First-principles data

formula; space group; system; theory; remark; E_vac − E_CBM [eV]
(11-20) Pb4SnTe5 surface; R-3m, #166; 9.1 Å film; r2SCAN; -; 3.77
ordered Mg0.5Cd0.5Cl2; C2/m, #12; free-standing 2D crystal, 1 layer; WC; -; 3.77
(0 1 0) ordered Sn0.5Si0.5O2 surface; Pc, #7; 16.0 Å film; PBEsol; -; 5.62
Bi3Sb3Se4Te5; Cm, #8; free-standing 2D crystal, 2 layers; rVV10; doubtful; 4.65
3R-molybdenum(IV) selenide; -; free-standing 2D crystal, 5 layers; optB88-vdW; doubtful; 4.22
(11-20) CuPt-type In0.5Al0.5P surface; -; 8.1 Å film; HSE06; -; 3.78
(1 0 0) SnPb2S3 surface; Immm, #71; 8.3 Å film; LDA; -; 3.77
(1 1 0) potassium bismuth disulfide surface; P4/mmm, #123; 11.8 Å film; PBE; -; 4.12